Calculated properties

Co6CuPd in Pmm2 | GGA-PBEsol | magnetic moment: 1.21 μ_B/atom